crystal & symmetry & case & functional & remark & defect formation energy [eV] \\
\hline
Sn$_2$Tl$_2$S$_3$ & C2/c & neutral sulfur vacancy (V$_{\mathrm{S}}$) (2-fold site), 28-atom cell, μ$_i$ = μ$_i$(pure element) & MACE-MPA-0 (machine-learned potential) & - & 1.86 \\
CuN$_3$C$_3$H$_4$Cl & P$\bar{1}$ & neutral copper-on-carbon antisite (Cu$_{\mathrm{C}}$) (site 1 of 3), 24-atom cell, μ$_i$ = μ$_i$(pure element) & rVV10 & - & 2.71 \\
VAgBeO$_{4}$ & I-4 & neutral Be-on-Ag antisite, 35-atom cell, chemical potentials of the pure elements & PBEsol & - & -1.21 \\
Nb4Pt & Fmmm & neutral Pt-on-Nb antisite (next to 10 Nb and 4 Pt), 35-atom cell, Nb-rich & PBEsol & - & 0.51 \\
Ga$_3$InN$_2$As$_2$ & Cmm2 & neutral gallium vacancy (V$_{\mathrm{Ga}}$) (site 1 of 2), 32-atom cell, μ$_i$ = μ$_i$(pure element) & PBEsol & - & 1.14 \\
Ga$_8$Ru$_3$Y$_3$ & C2/m & neutral gallium self-interstitial (Ga$_{\mathrm{i}}$), 28-atom cell, μ$_i$ = μ$_i$(pure element) & PET-OMAD-S (machine-learned potential) & - & 1.20 \\
Bi3InS6 & Cmc21 & neutral Bi vacancy (site 1 of 2), 40-atom cell, from the pure elements & vdW-DF-cx & doubtful: it includes the strain energy of another functional's geometry & 3.76 \\
Zr4CoAg & P4/mmm & neutral Co interstitial, 24-atom cell, from the pure elements & r2SCAN+rVV10 & doubtful: it includes the strain energy of another functional's geometry & 1.34 \\